IrPdGeSi (space group Pm), -2.4% biaxial strain in the (100) plane / MACE-MPA-0 (machine-learned potential) / strain energy per atom: 15.98 meV/atom / average in-plane normal stress (+ tensile, − compressive): -7.113 GPa
MoReS4 (space group Pm) / PBE+D3(BJ) / density of states within about 0.2 eV of the Fermi energy: 0.467 states/eV per atom